First-principles data

Ti2GaC [R-3m], (11-20) surface, 9.1 Å film / r²SCAN / work function: 3.31 eV
Cu4AlGa2BS8 [C2] / HSE06 / formation energy: -0.70 eV per atom
O₄VW [P4̄2₁m, no. 113] / HSE06 / computed band gap: 0.00 eV
SiZnZr₂ [Amm2, no. 38], (010) face, 9.5 Å thick layer / rev-vdW-DF2 / computed band gap: 0.00 eV
rocksalt NpTe, (110) face, 8.6 Å thick layer / HSE12s / largest spin moment on one atom: 4.011 μB
orthorhombic perovskite CaO₃Ru, (001) face, 10.6 Å thick layer / PBEsol / magnetic moment: 0.13 μB per atom
GaRu₂V₂ [Cmcm, no. 63], (001) face, 8.3 Å thick layer / r²SCAN+SOC / surface energy: 2.50 J/m²
CI₂Y₂ [R3̄m, no. 166] / HSE06+D3 / electron effective mass: 0.49 electron masses